Simulation summary

crystal & symmetry & theory & remark & result \\
\hline
rhombohedral SnBaSc$_2$O$_6$ & R3 & LAK & doubtful & hole effective mass m$_h$* harmonically averaged over directions 3.050 m0 \\
Ga3Al3P4Bi2 & Pmm2 & TASK & - & hole effective mass m$_h$* harmonically averaged over directions 0.228 m0 \\
rhombohedral SnBaTe$_2$ & R$\bar{3}$m & DFT-PBEsol & doubtful & hole effective mass m$_h$* harmonically averaged over directions 0.310 m0 \\
monoclinic SnCaSr$_2$Te$_4$ & P2/m & DFT (r2SCAN) & - & hole effective mass m$_h$* harmonically averaged over directions 0.793 m0 \\
Ge2SSe3 & Cm & HSE06+D3(BJ) & doubtful & hole effective mass m$_h$* harmonically averaged over directions 0.551 m0 \\
tetragonal CdK$_2$SiS$_4$ & I$\bar{4}$2m & DFT (r2SCAN) & - & hole effective mass m$_h$* harmonically averaged over directions 1.600 m0 \\
orthorhombic CuLuOS & Cmme & DFT (r2SCAN) & - & hole effective mass m$_h$* harmonically averaged over directions 0.493 m0 \\
BaTa2O6 & P-31m & DFT (r2SCAN) & - & hole effective mass m$_h$* harmonically averaged over directions 1.122 m0 \\
SnHfSi2O7 & C2 & DFT-PBEsol & doubtful & hole effective mass m$_h$* harmonically averaged over directions 2.035 m0 \\
tetragonal ordered MgS$_{0.2}$Se$_{0.8}$ & I4/mmm & DFT-PBEsol & - & hole effective mass m$_h$* harmonically averaged over directions 0.374 m0 \\
monoclinic Zn$_2$Be$_2$Te$_3$Se & Pm & DFT (r2SCAN) & - & hole effective mass m$_h$* harmonically averaged over directions 0.358 m0; highest Γ-point phonon frequency of the simulation cell 480.2 1/cm; alloy formation enthalpy from the Pmc21 parent compounds BeZnTe$_2$ and BeZnSe$_2$ 30.85 meV/atom \\
trigonal NaScTe$_2$ & P$\bar{3}$m1 & DFT-PBEsol & - & hole effective mass m$_h$* harmonically averaged over directions 0.250 m0; shear modulus (VRH average) 21.13 GPa; Young's modulus (Voigt–Reuss–Hill average) 52.86 GPa; elastic stiffness constant C$_{11}$ 68.33 GPa; elastic stiffness constant C$_{12}$ 24.65 GPa \\
In3Ga2AlP6 & C222 & DFT (r2SCAN) & - & hole effective mass m$_h$* harmonically averaged over directions 0.232 m0 \\
tetragonal GaLiS$_2$ & I$\bar{4}$2d & r²SCAN+SOC & - & hole effective mass m$_h$* harmonically averaged over directions 0.622 m0 \\
CsKAgSb & Ama2 & DFT (r2SCAN) & doubtful & hole effective mass m$_h$* harmonically averaged over directions 1.886 m0 \\
Rb5InC2O6F2 & Pm & DFT (LDA) & doubtful & hole effective mass m$_h$* harmonically averaged over directions 1.957 m0 \\